{"compound": "CdMnI4", "space_group": "C2/m, #12", "method": "r2SCAN+rVV10", "largest atomic moment [μB]": 4.56, "magnetisation [T]": 0.00, "lead of parallel spins over the best other order [meV per magnetic atom]": -3}
{"compound": "Cr2PtGe", "space_group": "P4/mmm", "method": "PBE", "largest atomic moment [μB]": 2.73, "magnetisation [T]": 0.00, "size of the spin polarisation at Fermi level [%]": 0.0, "lead of parallel spins over the best other order [meV per magnetic atom]": -340}
{"compound": "NaCuTe", "space_group": "Pnma", "method": "DD-r2SCANH with spin-orbit coupling", "calculated band gap [eV]": 1.74}
{"compound": "Al3SiO6F", "space_group": "R3m", "method": "r2SCAN", "bulk modulus [GPa]": 148}
{"compound": "Li2PdBi2", "space_group": "P21/c, #14", "method": "r2SCAN", "volume [Å³ per atom]": 23.6}
{"compound": "Mg5Be2B12", "space_group": "P6/mmm, #191", "method": "PBE", "density [g/cm³]": 2.50, "cohesive energy [eV/atom]": 4.81, "states at Fermi level [per eV per atom]": 0.23}
{"compound": "cesium telluride (Cs2Te)", "space_group": "Pnma, #62", "method": "HSE06", "calculated band gap [eV]": 2.65, "experimental value": "band gap = 3.3 eV"}
{"compound": "LiTi4O5", "space_group": "I4/m, #87", "method": "r2SCAN", "shear modulus [GPa]": 98, "Young's modulus [GPa]": 255}